Within transition-state theory on PBEsol, an isolated Au adatom at a close-packed step edge of Rh(100) (remark: the same calculation in r2SCAN+rVV10 missed its lab check on barriers) is found to have a k_hop,down per path (T = 25 °C) of 0.072 s⁻¹, a k_hop,down per path (T = 100 °C) of 37 s⁻¹, a k_hop,down per path (T = 250 °C) of 44000 s⁻¹ and a k_hop,down per path (T = 400 °C) of 2.3e+06 s⁻¹.
An O atom (bonded to 2 H, and to Hf of the surface; donating an H bond to F) of intact adsorbed H2O on fluorinated m-HfO2(-111) at a coverage of 18.3 F atoms nm⁻² (surface concentration Γ = 0.76 nm⁻²) was studied in r2SCAN+rVV10 (remark: the surface is metastable, as it has a lower form; a bond of the surface opens), where its O-H bond length (min) equals 0.97 angstrom, its longest O–H bond length equals 0.98 angstrom, its O(adsorbate)-Hf(surface) bond distance equals 2.27 angstrom, its H···F hydrogen-bond length (as donor) equals 1.67 angstrom and its height above the topmost non-hydrogen atom of the adsorbate-free surface equals 0.0 angstrom.
Within HSE06 ΔSCF on r2SCAN+rVV10 geometries, a C atom (in C11H24HfN3; bonded to 3 H and N; one of 6 alike) of reacted HfCp(NMe2)3 (turned into C11H24HfN3 (with H from the slab, on O)) on Ge(100)-(2×1), with one OH and one H on each dimer, and every OH on the same side of the row (coverage 0.78 per nm²) (remark: its lab check passed, but had no case like this; other products may be lower) is found to have a BE(C 1s) relative to E_vac of the surface prior to adsorption (single-line experimental calibration) of 290.07 eV.
one Cl atom replacing one O atom in amorphous In-Zn oxide (In:Zn atomic ratio 1:5) (mean over sites, Fermi level at the conduction band minimum, against ½Cl2 and ½O2) was studied in HSE (remark: a learned potential made the glass; not checked against measurements; some sites trap no further electrons), where its formation energy in charge state +1 equals 1.08 eV.
Within RPBE on rescaled r2SCAN geometries, S at a vacancy trap on the O sublattice of IrO2 [P4_2/mnm, #136] (S with 3 Ir and 1 O neighbors) (remark: not checked against measurements) is found to have an interstitial S–vacancy binding energy without zero-point correction (positive = attractive) of 5.13 eV and an Eb(S–vacancy) for interstitial S (positive = bound, incl. r²SCAN ZPE) of 5.14 eV.
A sulfur–platinum defect pair (S_Si–Pt_Si) in diamond cubic Si [Fd-3m, #227] (charge +1, spin 1/2, about C1 symmetry, nucleus: Si with 4 Si at 2.35 to 2.37 Å, 5.97 Å from the atom with the most spin) was studied in r2SCAN on HSE06 geometries (remark: the isotropic part lacks core polarization), where its isotropic hyperfine constant a(²⁹Si) equals -24.3 MHz and its anisotropic HF interaction constant b for ²⁹Si (defined by A∥ = a + 2b) equals -3.17 MHz.
the reaction Sc(MeCp)3* + H* → Sc(MeCp)2* + MeCpH* on Sc/Si-terminated ScSi(010) (axes c < a < b) (MeCpH: 1-methylcyclopentadiene) was studied in r2SCAN+rVV10//rev-vdW-DF2 (remark: this method puts whole depositions too far uphill; an adsorbed state has a lower form, perhaps behind a barrier), where its ΔE of reaction with adsorbates at infinite separation equals -0.29 eV.
Cl transport along the Σ11 (113)/[1-10] symmetric tilt grain boundary in face-centred cubic Cu was studied in r²SCAN (remark: this method missed its lab check), where its diffusion barrier of the Cl_CuV_Cu pair along [1-10] equals 1.02 eV, its diffusion barrier of the Cl_CuV_Cu pair along [33-2] equals 1.25 eV, its energy barrier for Cl interstitial or interstitialcy migration along [1-10] equals 0.47 eV and its energy barrier for Cl interstitial or interstitialcy migration along [33-2] equals 1.04 eV.
Within HSE06 on r2SCAN+rVV10 geometries, the MoSSe/MoSSe bilayer (AbA BcB, bottom layer S-Mo-Se, top layer Se-Mo-S, both read upward) (under -4% biaxial strain, stacking listed bottom to top, anions in uppercase) (remark: not checked against measurements) is found to have a calculated band gap of 1.9 eV.
Within r²SCAN, an O atom (bonded to 2 Ga; 3.56 Å from the defect) at an O vacancy (charge 0; the missing O was bonded to 2 In and 1 Ga; nearest metals Ga at 1.5 Å, In at 1.8 Å, In at 2.3 Å, Ga at 3.4 Å and Ga at 3.4 Å) in a-InGaO (In:Ga = 1:2) (remark: not checked against measurements; a learned potential made the glass; with the core hole its sign may differ) is found to have an initial-state chemical shift of the O 1s binding energy from its mean in the defect-free film of -0.92 eV and an initial-state ΔBE(O 1s) vs. the same atom without the defect of 0.05 eV.
Within optB88-vdW//rev-vdW-DF2, SiH4 on Ir(211) with 14.6 preadsorbed F atoms per nm² (surface cell area 1.09 nm²) (remark: the same calculation in rev-vdW-DF2 missed its lab check on clean surfaces; the layer rearranges into a lower form than its reference; it may split as it lands) is found to have an energy of adsorption (negative = exothermic) of -0.82 eV.
The reaction CH3* + H* → CH4(g) (recombinative desorption) at two neighbouring top atoms (In-CH3 and In-H) on otherwise H-terminated InN(0001) (0.75 ML H coverage, 1.30 nm² surface cell) was studied in RPBE//r2SCAN+rVV10 (remark: not checked against measurements; its electronic state is in doubt), where its reaction energy with products still adsorbed equals 0.00 eV and its desorption energy of the gaseous product equals -0.12 eV.
A substitutional fluorine impurity at the selenium site (F_Se) in MgSe8Zn7 [F-43m, #216] (ordered alloy, 16e Wyckoff site, mixed Zn3Mg1 coordination shell, average bond length 2.47 Å) was studied in DD-RSH-CAM, where its d_min(F–Mg), q = +1 equals 1.86 angstrom, its displacement of F from the lattice site in charge state +1 equals 0.62 angstrom, its d_min(F–Mg), q = -1 equals 1.83 angstrom and its displacement of F from the lattice site in charge state -1 equals 1.33 angstrom.
A Ga atom (bonded to 5 O; 3.95 Å from the defect) at interstitial H (charge -1; as a hydroxyl; nearest metals Ga at 2.3 Å, Zn at 2.5 Å, In at 2.6 Å, Ga at 3.1 Å and In at 3.1 Å) in In-Ga-Zn oxide (amorphous, 2:3:1 metal atomic ratio) was studied in HSE06 on r2SCAN geometries (remark: such values missed their lab check; a learned potential made the glass; metals trap two of the electrons, and in HSE06 such forms are almost never as stable as charge +1; includes a lasting rearrangement of the glass), where its ⁷¹Ga quadrupole coupling C_Q (eQV_zz/h) equals 13.3 MHz.
Y/Ta co-doped tetragonal HfO2 (P42/nmc) with 6.25% Y and 6.25% Ta on the cation sites (lattice-matched to the polar phase's (001) plane under 0% biaxial strain, own minimum-energy orientation, cation disorder from a single Hf28Y2Ta2O64 SQS) was studied in HSE06 on r2SCAN+rVV10 geometries (remark: the same calculation in r2SCAN+rVV10 missed its lab check; the tetragonal cell is distorted, and is tetragonal only on average), where its film energy relative to the polar orthorhombic phase (Pca2_1) film equals 54.5 meV per formula unit.
Within ωB97M-V//ωB97X-D3(BJ), the gas-phase dissociative ionization e⁻ + Ta(NMe2)2 → Ta(NMe2) + NMe2⁺ (rearranged) + 2 e⁻ (remark: not checked against measurements) is found to have a thermochemical reaction threshold ΔE(0 K) of 9.63 eV.
Within r2SCAN-D4/SMD//B3LYP-D4, the breaking of the Ga-P bond in a cluster model of GaP, Ga(OH)2(H2O)-PH2, on reaction with HF in the aqueous phase (4 extra explicit H2O, [etchant] = 1 M, incoming ligand coordinates to the metal first) (remark: this method missed its lab check; includes the metal's uptake of water; the metal may hold too few waters) is found to have a Gibbs free energy of Int-1 referenced to reactants at infinite separation, bond whole, no new group besides water on the metal, T = 25 °C of -7.7 kJ/mol.
HF attack in aqueous solution that breaks the Si–Si bond of the silicon model compound SiH3-SiH3 (no explicit water beyond the model, etchant concentration 1 mol·L⁻¹, direct mechanism, no adduct formed) was studied in ωB97M-V/SMD//B3LYP-D4 (remark: this method missed its lab check), where its ΔG of the reactant complex vs. separated reactants (25 °C) equals 17.0 kJ/mol, its ΔG(TS) relative to separated reactants (Si–F formation, Si–Si scission, H transfer, 25 °C) equals 186.9 kJ/mol and its ΔG of the product complex vs. separated reactants (25 °C) equals -93.1 kJ/mol.
Within LAK on r2SCAN geometries, ZnO:Nb (P6₃mc) with [Nb] = 5.9×10²⁰ cm⁻³ (1.39% of Zn sites) (neutral dopant array, unrelaxed cell (undoped r2SCAN lattice), site symmetry m, SOC off) (remark: the same calculation in HSE06 missed its lab check; another form is close in energy, and other methods may prefer it) is found to have a shift of the absorption onset to higher energy on filling the rigid bands of the undoped host with as many electrons of 1.319 eV, a Drude effective mass of the dopant-free host with as many conduction electrons, modelled with rigid bands of 0.469 m0 and an unscreened plasma frequency ħω_p (rigid-band model of the undoped host, same electron density) of 1.86 eV.
Within RPBE on rescaled r2SCAN geometries, an added argon atom in amorphous WSi2 (in one cell, at the most stable site, with nearby atoms Si 2.71, Si 2.84, Si 2.91, Si 2.97, Si 3.05, Si 3.07, Si 3.14, Si 3.21, Si 3.21, Si 3.25, Si 3.31, W 3.38, W 3.44, W 3.45, W 3.49, W 3.60, W 3.70, W 3.94 Å away, without zero-point energy) (remark: not checked against measurements; a site's energy may be too low, if the glass itself settled; a most stable site has a host atom moved to another place, and a lower one may have been missed; a learned potential made the glass) is found to have a dissolution energy at the most stable site per atom, from Ar gas of 4.32 eV.
the Si–Ge bond-breaking reaction in the etching of SiGe by aqueous OH⁻ with N(CH3)4⁺, modeled by the SiH(GeH3)(OH)-GeH3 cluster (3 extra explicit H2O, [preassociated etchant] = 1 M, associative mechanism) was studied in B3LYP-D4/C-PCM (remark: this method missed its lab check; ωB97M-V's barriers for Ge and SiGe are far above those from measured etch rates), where its Gibbs free energy increase at 25 °C between the two points that define the ωB97M-V barrier equals 67.2 kJ/mol.
An ordered monolayer of the alkyne C8H6 (R-C≡CH → RCC* + ½ H2, R = phenyl) on bare Ni(111) surface (coverage 4.81 molecules nm⁻², 2 per surface cell) was studied in rev-vdW-DF2 (remark: not checked against measurements; uncertain by about 0.2 μB), where its Δμ_spin of the ferromagnetic slab (coated − uncoated) equals -1.4 μB per molecule.
Within PBEsol ΔSCF on r2SCAN geometries, a Ti atom (bonded to 6 N at 2.01 to 2.26 Å; bonded to the added N; in the electrode's outer plane) at N on O's site (2.1 Å into the amorphous Al2O3 from the electrode's outer plane) in a stack of a-Al2O3 between two TiN(001) contacts (remark: atoms' shifts narrowly missed their lab check; one small model of the interface; the stack has a lower, rebuilt form) is found to have a Ti 2p3/2 BE (vs. EF, calibrated to one measured line) of 455.83 eV, a Ti 2p XPS peak shift on the binding-energy scale, measured from the mean position inside the defect-free electrode of 0.22 eV, a Ti 2p core-level shift in the initial-state approximation, relative to the average for atoms inside the electrode in the absence of the defect of 0.24 eV and a final-state contribution to the Ti 2p core-level shift relative to the mean line inside the electrode without the defect of -0.02 eV.
Within ωB97X-D3(BJ), the gas-phase protolysis TaI5 + CH3CH(CH3)OH → Ta(CH3CH(CH3)O)I4 + HI is found to have a distance between the Ta and I atoms of the reacting bond in the first reactant of 2.61 angstrom, a Mayer bond index for the Ta-I bond that reacts in the first reactant of 1.26, a Hirshfeld stockholder charge of the first reactant's tantalum atom of 0.34 e, a length of the reacting H–O bond in the second reactant of 0.96 angstrom and a Mayer bond order of the second reactant's reacting hydrogen–oxygen bond of 0.98.
the fourth transition state in the aqueous cleavage of the Si-Si bond of SiF3-SiF3 (a cluster model of silicon) by OH⁻ (3 further explicit waters, etchant at 1 mol/L, associative path; at this point: Si-O forms and 2 H transfers) was studied in B3LYP-D4/C-PCM, where its Si–Si distance to the leaving group equals 5.942 angstrom and its imaginary-mode frequency νi (magnitude) equals 618 cm^-1.
An ordered monolayer of the phosphonic acid C11H25O3P (R-PO(OH)2 → RPO3H* + H*, R = undecyl, H* on a surface anion) on bare rutile TiO2(110) (5.23 molecules per nm², 2 per cell) was studied in optB88-vdW on rev-vdW-DF2 geometries (remark: not checked against measurements; sensitive to the slab's thickness; not every molecule is bonded to the surface; protons moved, so the layer isn't quite the equation's product), where its energy change per molecule on reaction of the gas with the uncoated surface (negative if energy is released) equals -3.23 eV.
A substitutional magnesium impurity at the gallium site (Mg_Ga) in Al3GaP4 [P-43m, #215] (ordered phase of the alloy) was studied in HSE (remark: not checked against measurements), where its most positive stable charge equals 0.00 e and its minimum stable charge q_min equals -1 e.
Within HISS, C on O's site next to interstitial H in bixbyite In2O3 [Ia-3] (net spin 0 μB at charge +3 and 1 μB at charge +2, in a metastable form at charge +3) (remark: it has rearranged away from the named sites; one charge is never the lowest (negative U); the host also self-traps holes; such barriers missed their lab check, and real ones can be far lower) is found to have a classical hole capture barrier at charge +2 from the configuration coordinate diagram of 0.05 eV and a Marcus barrier for hole capture in charge state +2 of 0.03 eV.
Within binary-encounter-Bethe (BEB) theory on G0W0 levels//ωB97X-D3(BJ), gaseous Si(NCO)2 (name: bis(isocyanato)silicon) (remark: not checked against measurements) is found to have a Maxwellian electron-impact ionization rate coefficient at Te = 2 eV of 2.2e-16 m³/s, a Maxwellian electron-impact ionization rate coefficient at Te = 3 eV of 1.9e-15 m³/s, a Maxwellian electron-impact ionization rate coefficient at Te = 5 eV of 1.3e-14 m³/s and a Maxwellian electron-impact ionization rate coefficient at Te = 10 eV of 7.4e-14 m³/s.
Within rev-vdW-DF2 on r2SCAN+rVV10 geometries, one Ar atom in vitreous Zr2Al2O7 (at the minimum-energy site of one simulation cell, centre 2.23 Å from the closest atom of the guest-free glass, closest contact Ar···O = 2.58 Å) (remark: not checked against measurements; a learned potential made the glass; bonds of the glass change) is found to have a solution energy (relative to the free gas, negative if bound) of 1.44 eV.
Within HSE06 (relaxed in HSE06) + transition-state theory with r2SCAN prefactors, interstitial Cl in loosely packed, low-density amorphous InGaZnO4 (4.75 g/cm³) (site mean) (remark: a learned potential made the glass; not checked against measurements; a lower hop is often missed; one hop doesn't show how mobile it is) is found to have a log₁₀ of the minimum-barrier Cl site-to-site hop rate (per s), charge -1, at 100 °C of 1.1, a log₁₀ of the minimum-barrier Cl site-to-site hop rate (per s), charge -1, at 250 °C of 4.2 and a log₁₀ of the minimum-barrier Cl site-to-site hop rate (per s), charge -1, at 400 °C of 6.0.
Within RPBE//rev-vdW-DF2, the reaction AlH2(iPr-amd)* → AlH(iPr-amd)* + H* on Co(0001) (iPr-amd: N,N'-diisopropylacetamidinate) (remark: this method puts whole depositions too far uphill) is found to have a ΔE of reaction with adsorbates at infinite separation of 0.63 eV.